DFT-LDA run on La2Ni3Ge [P-6m2] finished: density of states within about 0.2 eV of the Fermi level = 0.641 states/eV per atom